PBEsol, with the gap widened to HSE06's predicts that Cu2InBSe4 [I-4] has an ε_∞ (scissor-corrected to the HSE06 gap) of 8.6 and a static permittivity ε_s (HSE06-corrected band gap) of 11.2.